Computed values

crystal  case  functional  remark  result
α-Al2O3 (0001) (hydroxylated, bridging OH: 15.3 nm⁻²)  C atom (in a molecule with no bond to the surface; bonded to 3 H and C; one of 2 alike) of intact adsorbed acetylacetone (enol), adsorbed at a surface density of 0.73 × 10¹⁴ per cm²  HSE06 ΔSCF on r2SCAN+rVV10 geometries  -  core-level C 1s binding energy (from the vacuum level of the adsorbate-free surface, calibrated to one measured line) 289.87 eV
AlN(0001), with NH2 on three in four of the top Al atoms and NH3 on the rest  C atom (in C4HF5; bonded to H and 2 C) of reacted hexafluorobutadiene (split into C4HF5 (with H from the slab, on N) and F (with no bond to the surface)), coverage 1.00 per nm²  HSE06 ΔSCF on r2SCAN+rVV10 geometries  its lab check passed, but had no case like this; the slab has an unscreened polarization field; the slab's own field lowers the top's lines by roughly 0.55 eV against the substrate's; other products may be lower  core-level C 1s binding energy (from the vacuum level of the adsorbate-free surface, calibrated to one measured line) 288.85 eV
bare Si(100) slab with p(2×2) dimer buckling  C atom (in C4H10AlO; bonded to 3 H and C; one of 2 alike) of reacted AlMe2(OiPr) (split into C4H10AlO (on Si) and CH3 (on Si)), adsorbed at a surface density of 0.85 × 10¹⁴ per cm²  r2SCAN ΔSCF on r2SCAN+rVV10 geometries  its lab check passed, but had no case like this; other products may be lower  core-level C 1s binding energy (from the vacuum level of the adsorbate-free surface, calibrated to one measured line) 290.43 eV
α-cristobalite SiO2(101) surface with 2.4 OSi(CH3)3 and 2.4 OH groups per nm²  C atom (in C5H2F6O2; bonded to O and 2 C, and to C of the surface) of reacted hexafluoroacetylacetone (enol) (turned into C6H5F6O2 (with CH3 from the slab, on Si)), adsorbed at a surface density of 0.61 × 10¹⁴ per cm²  HSE06 ΔSCF on r2SCAN+rVV10 geometries  its lab check passed, but had no case like this; one of several forms of this termination; other products may be lower  core-level C 1s binding energy (from the vacuum level of the adsorbate-free surface, calibrated to one measured line) 292.53 eV
uncovered (0001) face of ruthenium  C atom (bonded to 2 H, C and Ru) of intact adsorbed RuCpEt(CO)2, adsorbed at a surface density of 0.99 × 10¹⁴ per cm²  RPBE ΔSCF on r2SCAN+rVV10 geometries  its lab check passed, but had no case like this; at best metastable, as a reacted form is lower  core-level C 1s binding energy (from the Fermi level, calibrated to one measured line) 283.53 eV
bare (100) face of TiN  C atom (bonded to 2 H, C and Ga) of intact adsorbed GaEt3, adsorbed at a surface density of 0.86 × 10¹⁴ per cm²  RPBE ΔSCF on r2SCAN+rVV10 geometries  its lab check passed, but had no case like this; the hole is probably overscreened in this small cell  core-level C 1s binding energy (from the Fermi level, calibrated to one measured line) 284.74 eV
Ir(111) with one fcc-bound O atom per four top-layer Ir atoms (2×2 periodicity)  C atom (bonded to 3 H and O) of intact adsorbed MeOH, adsorbed at a surface density of 0.98 × 10¹⁴ per cm²  r2SCAN ΔSCF on r2SCAN+rVV10 geometries  -  core-level C 1s binding energy (from the Fermi level, calibrated to one measured line) 286.03 eV
bare (100) face of TiC  surface C atom (bonded to 5 Ti; level with the surface's top heavy atom; one of 13 alike)  r2SCAN ΔSCF on r2SCAN+rVV10 geometries  its lab check passed, but had no case like this  core-level C 1s binding energy (from the Fermi level, calibrated to one measured line) 281.37 eV; core-level C 1s binding-energy shift (relative to the substrate's own line) -0.20 eV; initial-state part of the C 1s shift (relative to the substrate's own line) -0.06 eV; final-state (screening) part of the C 1s shift (relative to the substrate's own line) -0.14 eV
amorphous HfO2 with 6.7 OH per nm²  C atom (bonded to 2 H and 2 C; 0.3 Å above the adsorbate-free surface's top heavy atom) of intact adsorbed BuSH, coverage 0.84 per nm²  r2SCAN ΔSCF on r2SCAN+rVV10 geometries  its lab check passed, but had no case like this; one small patch, and a learned potential made the glass  core-level C 1s binding energy (from the vacuum level of the adsorbate-free surface, calibrated to one measured line) 289.74 eV
half-monolayer (2×1) phase of O in triply coordinated sites on Mo(110)  C atom (in C2H5O; bonded to 3 H and C) of reacted Si(OEt)4 (split into C6H15O3Si (on Mo and O) and C2H5O (on Mo)), adsorbed at a surface density of 0.89 × 10¹⁴ per cm²  PBEsol ΔSCF on r2SCAN+rVV10 geometries  its lab check passed, but had no case like this; other products may be lower  core-level C 1s binding energy (from the Fermi level, calibrated to one measured line) 284.90 eV
bare Cu(111)  C atom (in C3H9Si; bonded to 3 H and Si; one of 3 alike) of the adsorbed product of the step SiMe3(NMe2) → SiMe3* + NMe2*, coverage 1.14 per nm²  PBEsol ΔSCF on r2SCAN+rVV10 geometries  its lab check passed, but had no case like this; the product may have lower forms  core-level C 1s binding energy (from the Fermi level, calibrated to one measured line) 283.68 eV
uncovered (111) face of rhodium  C atom (in CO; bonded to O, and to 3 Rh of the surface) of reacted COS (split into CO (on Rh) and S (on Rh)), adsorbed at a surface density of 1.01 × 10¹⁴ per cm²  PBEsol ΔSCF on r2SCAN+rVV10 geometries  its lab check passed, but had no case like this; other products may be lower  core-level C 1s binding energy (from the Fermi level, calibrated to one measured line) 285.38 eV
bare (110) face of RuAl  C atom (in C2H5S; bonded to 2 H, C and S) of reacted EtSH (split into C2H5S (on Ru) and H (on Ru)), adsorbed at a surface density of 1.00 × 10¹⁴ per cm²  RPBE ΔSCF on r2SCAN+rVV10 geometries  its lab check passed, but had no case like this; other products may be lower  core-level C 1s binding energy (from the Fermi level, calibrated to one measured line) 284.51 eV
pristine am-InGaZnO4 surface  C atom (in CH3; bonded to 3 H, and to Ga of the surface) of reacted GaMe3 (split into C2H6Ga (on O) and CH3 (on Ga)), adsorbed at a surface density of 0.86 × 10¹⁴ per cm²  HSE06 ΔSCF on r2SCAN+rVV10 geometries  its lab check passed, but had no case like this; one small patch, and a learned potential made the glass; other products may be lower  core-level C 1s binding energy (from the vacuum level of the adsorbate-free surface, calibrated to one measured line) 289.10 eV
gaseous acetone  C atom (bonded to 3 H and C; one of 2 alike), isolated molecule  PBEsol ΔSCF on r2SCAN+rVV10 geometries  -  core-level C 1s binding energy (from the vacuum level, calibrated to one measured line) 291.13 eV; core-level C 1s binding-energy shift (relative to C bonded to 4 H in gaseous CH4) 0.29 eV
hydroxylated (-111) surface of monoclinic ZrO2 with 4.5 bridging OH groups per nm²  C atom (in C11H24HfN3; bonded to H, 2 C and Hf; one of 5 alike) of reacted HfCp(NMe2)3 (turned into C11H24HfN3 (with H from the slab, on O)), adsorbed at a surface density of 0.75 × 10¹⁴ per cm²  HSE06 ΔSCF on r2SCAN+rVV10 geometries  its lab check passed, but had no case like this; other products may be lower  core-level C 1s binding energy (from the vacuum level of the adsorbate-free surface, calibrated to one measured line) 289.87 eV